With DFT-r2SCAN, we obtain for BRh6SiY2 (space group Fm-3m, cubic) a bare Drude plasma energy of 2.78 eV, a lowest plasmon energy ħω_pl of 12.94 eV, a solar absorptance of an opaque sample of 45 %, a daylight transmittance of a 10 nm film of 15 % and an average interband ε₂ between 800 and 2500 nm of 17. Calculations on Mg3PdGa12 (space group P4/mmm) with DFT-r2SCAN yield a bare Drude plasma energy of 8.03 eV, a minimum unscreened plasma energy over polarizations of 7.43 eV, a lowest plasmon energy ħω_pl of 13.71 eV, a −ε′/ε″ (633 nm) of 1.8, a solar absorptance of an opaque sample of 14 % and a daylight transmittance of a 10 nm film of 12 %.